Simulation summary

According to r²SCAN-L, TaMoIr2 (Cmmm, No. 65) has a formation enthalpy of -0.45 eV per atom.
At the TPSSh level, LiZrRhSn (F-43m) (-1.5% biaxial strain in the (001) plane) shows a computed E_g (direct) of 2.209 eV.
According to HSE06, CaReBr5Cl (P1, No. 1) (remark: not the ground state) has a net magnetization of 0.38 μB/atom.
At the r²SCAN level, NiAu2CuSn2 (Immm, No. 71) (+0.75% [001] uniaxial strain) shows an a-axis length of 3.936 angstrom, a b-axis lattice constant of 4.194 angstrom, a unit-cell edge length c of 12.82 angstrom, a density ρ of 11.83 g/cm³, an average nearest-neighbour interatomic distance of 2.679 angstrom and a smallest first-neighbour distance of nickel of 2.724 angstrom.
According to PBEsol, YSc3Al4Pb4 (Cm, No. 8) has a volume per atom of 22.5 Å³ per atom.
At the HSE06 level, ZnCu2GeTeSe3 (Cm, No. 8) shows a computed electronic band gap of 0.71 eV.
According to HISS, ZrPt2Cu (I4/mmm, No. 139) has a near-Fermi-level density of states (DOS, window half-width ≈ 0.2 eV) of 0.323 states/eV per atom and a mean Fermi speed of 6.803 10⁵ m/s.
According to LDA, RbAlPH (P6_3mc, No. 186) (-1.5% equibiaxial strain in (0001)) has a strain energy per atom of 3.684 meV per atom and a mean biaxial stress (tension positive) of -1.776 GPa.
According to HSE06, Rb2TlPO4 (Imm2, No. 44) (cell parameters taken from K2TlPO4) has a computed electronic band gap of 5.13 eV.
At the HSE06 level, Cr2Mn3Al (P4/mmm, No. 123) (pressure: 5 GPa) shows a near-Fermi-level density of states (DOS, window half-width ≈ 0.2 eV) of 0.221 states/eV per atom.
At the r²SCAN level, potassium acid fluoride (R-3m, No. 166) shows a computed electronic band gap of 7.37 eV.
According to r²SCAN, CsCu3S2 (P-3m1) has a computed electronic band gap of 1.79 eV.
At the PET-OMAD-S (machine-learned potential) level, ordered Si0.5Sn0.5 (P6_3mc, No. 186) (+1% equibiaxial strain in (0001)) (remark: without LO-TO splitting) shows a highest-frequency Γ mode without LO–TO splitting of 338 1/cm.
At the revTPSS level, Nb2VC3 (P-3m1) shows a volume per atom of 10.5 Å³ per atom.
According to PBEsol, BaPb2Br5Cl (Cm, No. 8) (remark: without LO-TO splitting) has a highest-frequency Γ mode without LO–TO splitting of 163 1/cm.
According to GFN1-xTB (tight binding), 15R-carborundum (pressure: 5 GPa) has a computed electronic band gap of 2.29 eV. In the lab, SiC (15R, R3m) at ambient pressure shows a band gap of 3.0 eV (indirect).
According to HSE06, O3-LiMoO2 (pressure: 6 GPa) (remark: without LO-TO splitting) has a highest-frequency Γ mode without LO–TO splitting of 700 1/cm.
At the r²SCAN level, Li2Ba2ZrSe3S2 (C2/m, No. 12) shows a density ρ of 4.453 g/cm³, an average nearest-neighbour interatomic distance of 2.645 angstrom, an a-axis length of 14.02 angstrom, a b-axis lattice constant of 4.105 angstrom, a unit-cell edge length c of 10.09 angstrom and a lattice angle β of the conventional cell of 119.0 deg.
At the PBEsol level, Mg6ZnO7 (Immm) shows a computed electronic band gap of 3.37 eV.
According to PBEsol, K2NaH2F (Cm, No. 8) (+2.4% equibiaxial strain in (001)) has a strain energy per atom of 2.873 meV per atom and a mean biaxial stress (tension positive) of 1.005 GPa.
According to HSE06, Au2HgGeTe4 (I-42m) has a volume per atom of 31.6 Å³ per atom.
According to r²SCAN, RbAgH3 (I4/mmm) has a lowest optical phonon frequency at Γ (imaginary shown as negative) of 53.09 1/cm.
At the HSE06 level, Hg3ZnSeTe3 (Cm) shows a volume per atom of 32.1 Å³ per atom.
At the LDA level, InZn (Fd-3m, No. 227) shows a computed electronic band gap of 0.00 eV.